DFT results

formula	symmetry	system	functional	remark	result
gas-phase reaction Si(CH3)3(OCH(CH2N(CH3)2)(CH3)) → CH3N(CH3)CH2C(CH3)O + SiH(CH3)3	-	-	RPBE//PBE0-D3(BJ)	not checked against measurements	enthalpy of reaction at 298 K 90.8 kJ mol⁻¹
bare W(110)	-	reaction [C5H4N]* + Ru(EtCp)2 → EtCp* + [C5H4N]Ru(EtCp)* (Ru(EtCp)2 = bis(ethylcyclopentadienyl)ruthenium) at a full inhibitor layer of pyridine (bound by pyridine → C5H4N* + ½ H2; 4.7 per nm²), less one molecule per cell,, 1.48 nm² cell, gas at 10 Pa	transition-state theory on r2SCAN+rVV10	not checked against measurements; from a constrained structure, not a true saddle; with estimated vibrations	log10 of the first-order pre-exponential factor for reaction of the adsorbed species in s⁻¹ at 250 °C 12.6; log10 of the rate constant from the adsorbed state in s⁻¹ at 250 °C -18.5
4H-carborundum	No. 186	nearest-neighbor C_{Si}–H_{i} pair, 4H polytype, charge 0, spin 1/2, on the hexagonal site of Si, about Cs symmetry, nucleus: H with 1 C at 1.09 Å, part of the defect, 1.65 Å from the atom with the most spin	r2SCAN on HSE06 geometries	-	isotropic component of the ¹H hyperfine tensor -29.2 MHz; ¹H anisotropic hyperfine constant b (A∥ = a + 2b) 23.8 MHz; N↑ − N↓ in the atom's Voronoi cell 0.053 electrons
α-aluminium oxide	-	Co_{Al} center, charge state -1, 3 unpaired electrons	r2SCAN	-	off-center displacement of Co 0.11 Å
bare amorphous InGaZnO4	-	surface In atom (bonded to 3 O, and to F of the adsorbate; 0.7 Å below the adsorbate-free surface's top heavy atom) beside reacted NF3 (split into NO (with O from the slab, on O), F (on In and Zn) and 2 × F (on Ga)), coverage 0.86 per nm²	r2SCAN ΔSCF on r2SCAN+rVV10 geometries	its lab check passed, but had no case like this; one small patch, and a learned potential made the glass; other products may be lower	XPS chemical shift of In 3d5/2 from the substrate component 0.85 eV; initial-state contribution to the In 3d5/2 core-level shift relative to the substrate peak 0.59 eV; In 3d5/2 final-state shift vs. the substrate line 0.26 eV
splitting of chemisorbed NbF3 into adsorbed NbF2 and a fluorine adatom on Si-terminated NbSi2(10-12)	-	-	harmonic transition-state theory on optB88-vdW//rev-vdW-DF2	the same calculation in rev-vdW-DF2 missed its lab check on barriers; the surface itself rearranges; no saddle, as the path falls straight to the products	log10(k_1/s⁻¹), forward step, T = 200 °C 11.3; log10(k_1/s⁻¹), forward step, T = 300 °C 11.6; log10(k_1/s⁻¹), forward step, T = 400 °C 11.7; log₁₀(k_−1/s⁻¹), reverse step, per site with θ = 1 for each reacting adsorbate, T = 300 °C 10.0
an isolated pair of neutral La atoms	-	lowest electronic state found, head-on collision, by centre-of-mass energy	scalar-relativistic CCSD(T)	not checked against measurements; less sure, as one determinant describes the pair poorly	closest-approach distance at 100 eV 1.350 Å
α-AlF3(01-12) at its fivefold site	-	reaction Al(hfac)* + 2 F* → Al vacancy + AlF2(hfac)(g) at a top Al atom (originally bonded to 5 F), 1.92 nm² cell	ωB97M-V//r2SCAN+rVV10	not checked against measurements	desorption energy (E_des) of the etch product 5.74 eV